DFT results

We ran DFT-r2SCAN on Tb2TiO5 (Pnma) and found that its rms displacement of O along the a axis at 298 K is 0.079 Å, its root mean square displacement (RMSD) of O along the crystallographic b axis at 298 K is 0.073 Å and its u_rms,∥c(O, 298 K) is 0.081 Å.

When TiAs (P63/mmc) is calculated with DFT-r2SCAN, the one-dimensional rms displacement of Ti atoms at 298 K is 0.074 Å and the one-dimensional rms displacement of As atoms at 298 K is 0.067 Å.

We ran DFT-r2SCAN on La1 P4 Ru4 Y1 (P4/mmm, No. 123) and found that its % change in a per 1% change in cell volume is 0.18 and its relative change in cell parameter c (%) for a relative volume change of 1% is 0.64.

When Bi6 O16 S2 Zn1 (C2, No. 5) is calculated with DFT-r2SCAN, the C11 is 75.3 GPa, the C12 is 25.4 GPa, the C13 is 44.7 GPa, the C22 is 96.1 GPa, the C23 is 28.0 GPa and the C33 is 117 GPa.

When Bi3InS6 (R3m) is calculated with r2SCAN+rVV10, the u_rms,∥c(Bi, 298 K) is 0.123 Å, the root mean square atomic displacement (Bi, ⊥ c, 298 K) is 0.098 Å, the u_rms,∥c(In, 298 K) is 0.138 Å, the root mean square atomic displacement (In, ⊥ c, 298 K) is 0.115 Å, the u_rms,∥c(S, 298 K) is 0.115 Å and the root mean square atomic displacement (S, ⊥ c, 298 K) is 0.110 Å.

When negative charge carriers (e⁻) in NH4NaPO3F·H2O (Pc, No. 7) is calculated with HSE06 + SOC, the maximum power factor divided by relaxation time at room temperature is 3.0 ×10¹⁰ W/(m K² s), the maximum power factor divided by relaxation time at 600 K is 8.4 ×10¹⁰ W/(m K² s) and the maximum power factor divided by relaxation time at 900 K is 15 ×10¹⁰ W/(m K² s).

When CdI2-type vanadous chloride is calculated with r2SCAN+U+rVV10 and HSE06, the position of the strongest infrared absorption band is 275 cm⁻¹, the integrated intensity of the strongest infrared absorption band is 262 km/mol, the total intensity of the IR-active modes is 299 km/mol and the highest polar longitudinal optical phonon frequency is 329 cm⁻¹.

When hole transport in tungsten(IV) telluride (WTe2) (R3m, No. 160) is calculated with HSE06 + SOC, the thermopower S with 1e+18 carriers/cm³ at room temperature is 489 μV/K, the thermopower S with 1e+19 carriers/cm³ at room temperature is 290 μV/K, the thermopower S with 1e+20 carriers/cm³ at room temperature is 101 μV/K and the thermopower S with 1e+21 carriers/cm³ at room temperature is 28 μV/K.